DFT results

With harmonic transition-state theory on optB88-vdW//rev-vdW-DF2, we obtain for the surface reaction cyclo[C(C)CHCHCHCH](a) → CHCHCHCHCC(a) on the Rh(100) facet (remark: the same calculation in rev-vdW-DF2 missed its lab check on barriers) a log10(kf/s⁻¹) at 200 °C of 4.6, a log10(kf/s⁻¹) at 300 °C of 6.1, a log10(kf/s⁻¹) at 400 °C of 7.1 and a lg(k_rev/s⁻¹) at 300 °C of 6.9.

With harmonic transition-state theory on optB88-vdW//rev-vdW-DF2, we obtain for the reaction CoCp(CO)2* → Co(cyclo[CCHCHCHCH])(CO)2* + H* on Co/Si-terminated CoSi(100) precovered with 1.9 (Cp) per nm² (in-plane cell area 1.56 nm²) (remark: the same calculation in rev-vdW-DF2 missed its lab check on clean surfaces' barriers; an adsorbed state may be short-lived; may be too fast, as any rise to the separated fragments isn't counted) a log10(kf/s⁻¹) at 200 °C of 10.7, a log10(kf/s⁻¹) at 300 °C of 11.2 and a log10(kf/s⁻¹) at 400 °C of 11.5.

With harmonic transition-state theory on optB88-vdW//rev-vdW-DF2, we obtain for the reaction IrCp(CO)2* + O* → Ir(CO)2* + cyclo[CH(O)CHCHCHCH]* on Ir(111) precovered with 7.4 O per nm² (in-plane cell area 1.61 nm²) (remark: the same calculation in rev-vdW-DF2 missed its lab check on clean surfaces' barriers; the barrier may be far too high, as the path may not begin at the reactant's lowest pose; the barrier may be too low, as DFT didn't follow the whole path; a lower path may have been missed; DFT didn't follow the whole path; may be too fast, as any rise to the separated fragments isn't counted) a lg(kf/s⁻¹) at 200 °C, site-normalised, unit coverages of -13.5, a lg(kf/s⁻¹) at 300 °C, site-normalised, unit coverages of -8.8 and a lg(kf/s⁻¹) at 400 °C, site-normalised, unit coverages of -5.6.

Calculations on the dissociation of adsorbed Si2H6 into adsorbed SiH3SiH2 and H on Si-precovered Mo(321) (5.4 Si atoms per nm²) (in-plane cell area 1.11 nm²) with harmonic transition-state theory on RPBE//rev-vdW-DF2 (remark: an adsorbate has partly split; it may split as it lands) yield a log10(kf/s⁻¹) at 200 °C of 11.7, a log10(kf/s⁻¹) at 300 °C of 11.9 and a log10(kf/s⁻¹) at 400 °C of 12.1.